DFT results

With rev-vdW-DF2 on r²SCAN+rVV10 geometries, we obtain for the reaction Ge-Se + HF → Ge-F + H-Se of one molecule with one Ge-Se bond in amorphous GeSe2 (lowest found in a search over such bonds) (remark: the same calculation in r2SCAN+rVV10 missed its lab check on reaction energies; a learned potential made the glass) an energy change on reaction, starting from the free gas and the gas-free glass (negative when favoured) of -0.22 eV.